InZnLa<sub>3</sub>S<sub>7</sub> (space group P6<sub>3</sub>) by r2SCAN+rVV10 => shear modulus 25 GPa, Young's modulus 65 GPa